Ta$_4$Nb$_2$C$_3$ (space group P31m, No. 157), neutral Nb monovacancy, periodic cell with 27 atoms / r2SCAN meta-GGA / mean radial shift ⟨Δr⟩ of the defect's first neighbours (negative if inward) 0.083 angstrom / greatest distance moved by any host atom 0.083 angstrom
Nb2WMo3 (space group Cmmm), neutral Nb-on-W antisite, 36-atom cell / r2SCAN meta-GGA / mean radial shift ⟨Δr⟩ of the defect's first neighbours (negative if inward) 0.020 angstrom / greatest distance moved by any host atom 0.023 angstrom
TiTaCo$_2$Al$_4$ (space group Pmm2, No. 25), neutral Co-on-Ta antisite, periodic cell with 32 atoms / r2SCAN meta-GGA / mean radial shift ⟨Δr⟩ of the defect's first neighbours (negative if inward) -0.060 angstrom / greatest distance moved by any host atom 0.165 angstrom
Mg$_2$Cd$_2$ZnTe$_5$ (space group I$\bar{4}$m2, No. 119), neutral Te monovacancy (next to 4 Cd), periodic cell with 50 atoms / r2SCAN meta-GGA / mean radial shift ⟨Δr⟩ of the defect's first neighbours (negative if inward) -0.439 angstrom / greatest distance moved by any host atom 0.852 angstrom
HgZnSeTe (space group P1, No. 1), neutral Zn monovacancy (next to 2 Se and 2 Te), periodic cell with 32 atoms / r2SCAN meta-GGA / mean radial shift ⟨Δr⟩ of the defect's first neighbours (negative if inward) -0.144 angstrom / greatest distance moved by any host atom 0.214 angstrom
GeSi$_{11}$ (space group R3, No. 146), neutral Si-on-Ge antisite, periodic cell with 48 atoms / r2SCAN meta-GGA / mean radial shift ⟨Δr⟩ of the defect's first neighbours (negative if inward) -0.034 angstrom / greatest distance moved by any host atom 0.034 angstrom
Ga4PAsSb2 (space group R3m), neutral P vacancy, 32-atom cell / r2SCAN meta-GGA / mean radial shift ⟨Δr⟩ of the defect's first neighbours (negative if inward) -0.589 angstrom / greatest distance moved by any host atom 2.294 angstrom
Ta2NbIr (space group P42/mmc), neutral Nb-on-Ir antisite, 32-atom cell / r2SCAN meta-GGA / mean radial shift ⟨Δr⟩ of the defect's first neighbours (negative if inward) 0.017 angstrom / greatest distance moved by any host atom 0.022 angstrom
In$_6$AlP$_6$Sb (space group R3m, No. 160), neutral Sb-on-P antisite (site 6 of 6), periodic cell with 42 atoms / r2SCAN meta-GGA / mean radial shift ⟨Δr⟩ of the defect's first neighbours (negative if inward) 0.189 angstrom / greatest distance moved by any host atom 0.194 angstrom
MgCdS$_2$ (space group R3m, No. 160), neutral S monovacancy (next to 4 Mg), periodic cell with 32 atoms / r2SCAN meta-GGA / mean radial shift ⟨Δr⟩ of the defect's first neighbours (negative if inward) -0.140 angstrom / greatest distance moved by any host atom 0.255 angstrom
ZnGaNO (space group Pmc2$_1$, No. 26), neutral Zn-on-Ga antisite, periodic cell with 32 atoms / r2SCAN meta-GGA / mean radial shift ⟨Δr⟩ of the defect's first neighbours (negative if inward) 0.075 angstrom / greatest distance moved by any host atom 0.079 angstrom
WMoS4 (space group P-6m2), neutral S-on-W antisite, 24-atom cell / r2SCAN+D3(BJ) / mean radial shift ⟨Δr⟩ of the defect's first neighbours (negative if inward) 0.025 angstrom / greatest distance moved by any host atom 0.069 angstrom
Zr$_6$C$_5$ (space group C2/m, No. 12), neutral C monovacancy (site 3 of 3), periodic cell with 33 atoms / r2SCAN meta-GGA / mean radial shift ⟨Δr⟩ of the defect's first neighbours (negative if inward) 0.081 angstrom / greatest distance moved by any host atom 0.100 angstrom
YAu$_4$Sn (space group P4/mmm, No. 123), neutral Sn monovacancy, periodic cell with 24 atoms / r2SCAN meta-GGA / mean radial shift ⟨Δr⟩ of the defect's first neighbours (negative if inward) -0.089 angstrom / greatest distance moved by any host atom 0.093 angstrom
Sr$_3$Ca$_4$ (space group I4/mmm, No. 139), neutral Sr monovacancy (next to 6 Ca and 8 Sr), periodic cell with 35 atoms / r2SCAN meta-GGA / mean radial shift ⟨Δr⟩ of the defect's first neighbours (negative if inward) -0.078 angstrom / greatest distance moved by any host atom 0.364 angstrom
CsPbI$_3$ (space group Cmcm, No. 63), neutral Pb monovacancy, periodic cell with 30 atoms / r2SCAN meta-GGA / mean radial shift ⟨Δr⟩ of the defect's first neighbours (negative if inward) 0.065 angstrom / greatest distance moved by any host atom 0.304 angstrom